Ni2HfSnO6 (space group R3); r2SCAN+U; m* of holes parallel to the (001) plane: 5.8 mₑ; hole effective mass along the c axis: 3.4 mₑ
Cs2Ba(O2)2 (space group I-42d); r²SCAN; m* of holes parallel to the (001) plane: 29 mₑ; hole effective mass along the c axis: 4.7 mₑ
C7H7ClCoN2O4 (space group C2/c); r2SCAN+rVV10; m* of holes at 2° from the c-axis: 7.0 mₑ
CaLaMnSnO6 (space group P1); r2SCAN+U; hole effective mass along a direction 8° from [110]: 0.60 mₑ; effective mass of holes at 14° to the ab-plane normal: 2.3 mₑ; hole effective mass along a direction 15° from [1−10]: 2.5 mₑ
Cd(N2H5)2(SO4)2 (space group P-1); r2SCAN+rVV10; effective mass of holes at 21° to the ab-plane normal: 1.5 mₑ; hole effective mass at 15° from the normal to the ac plane: 4.7 mₑ; hole eff. mass (8° from a): 10 mₑ
PuSI (space group Pmmn); r2SCAN+rVV10; hole effective mass along the a axis: 0.44 mₑ; hole effective mass along the b axis: 0.57 mₑ; hole effective mass along the c axis: 2.9 mₑ
TlYZnSe3 (space group Cmcm); r2SCAN+rVV10; hole effective mass along the a axis: 0.69 mₑ; hole effective mass along the b axis: 0.73 mₑ; hole effective mass along the c axis: 0.92 mₑ
CH4FrN3 (space group Pnma); r2SCAN+rVV10; hole effective mass along the a axis: 2.1 mₑ; hole effective mass along the c axis: 3.9 mₑ; hole effective mass along the b axis: 4.5 mₑ